DD-RSH-CAM run on ordered Cs0.25Rb0.25Li0.5I (No. 44) finished: theoretical bandgap energy = 6.23 eV
PET-MAD-S 1.6 (machine-learned potential) run on WRuAl2 (No. 63) finished: lowest zone-center optical phonon frequency (negative if imaginary) = 84.48 1/cm
PBEsol+D3(BJ) run on ordered Cs0.5Rb0.5AuTeSe2 (No. 5) finished: mean atomic volume = 28.6 Å3/atom
HSE06 run on TiNbAs (No. 129) (remark: doubtful: it includes the strain energy of another functional's geometry) finished: formation energy = -0.79 eV/atom
revTPSS run on Mo2WB2 (P4/mbm) finished: DOS within ~0.2 eV of EF = 0.467 states/eV per atom
mBEEF run on VWRhAg (Pmmm) finished: mean atomic volume = 14.4 Å3/atom
rev-vdW-DF2 run on tribarium diantimonide (No. 164) finished: formation energy = -1.05 eV/atom [experiment: Ba3Sb2 (phase not stated): formation enthalpy = -733 kJ/mol]
PET-MAD-S 1.6 (machine-learned potential) run on MgZn2O3 (I-4m2), -0.75% biaxial strain in the (110) plane finished: strain energy = 0.418 meV atom⁻¹, average in-plane stress (tensile positive) = -0.773 GPa
HSE06 run on BaCd4La (F-43m) finished: mean atomic volume = 28.4 Å3/atom
rev-vdW-DF2 run on Pb3Sn3S2Se4 (No. 164), +1.5% uniaxial strain along [1-100] finished: strain energy = 1.146 meV atom⁻¹, uniaxial stress (tension positive) = 0.870 GPa
PBEsol run on ordered IrPTe0.75S0.25 (No. 146), +3% biaxial strain in the (0001) plane, other dimensions held finished: strain energy = 35.77 meV atom⁻¹, average in-plane stress (tensile positive) = 10.14 GPa
DD-r²SCANH run on ordered Sn0.75Ge0.25O2 (No. 47) finished: theoretical minimum direct energy gap = 3.905 eV
r2SCAN run on TiTaNi2Al4 (No. 25), -1% uniaxial strain along [001] finished: mean atomic volume = 14.3 Å3/atom
HSE06 run on ordered Sr0.5Ca0.5BiO3 (No. 146), -2.25% biaxial strain in the (10-10) plane finished: mean atomic volume = 14.8 Å3/atom
HISS run on VGeP (No. 129) finished: lowest zone-center optical phonon frequency (negative if imaginary) = 136.8 1/cm
PBEsol run on orthorhombic nickel monosilicide (No. 62) finished: lowest zone-center optical phonon frequency (negative if imaginary) = 157.4 1/cm
vdW-DF-cx run on TaV2MoO6 (No. 146), at 7.5 GPa (remark: doubtful: it relaxed to a cell whose proportions differ from the given one's by over 8%) finished: highest spin moment of any atom = 1.745 Bohr magnetons
PBEsol run on Nb2AsP (Pc) finished: compression modulus = 190 GPa
r²SCAN+D3(BJ) run on indium niobate (No. 216), on the lattice of YNbO4 finished: static dielectric constant ε0 = 4.5
PBEsol run on RbCdBiI6 (No. 149), at 3 GPa finished: mean atomic volume = 38.6 Å3/atom
PBEsol+D3(BJ) run on CTe2 (Pa-3) (remark: without LO-TO splitting) finished: ω_max(Γ) = 1067 1/cm
r²SCAN+D3(BJ) run on BiTeS2 (C2) finished: compression modulus = 20 GPa
LDA run on Ru2IrNi2Al5 (No. 99) finished: mean atomic volume = 12.4 Å3/atom
HSE06+D3(BJ) run on Sb2OSSe (No. 12) finished: compression modulus = 37 GPa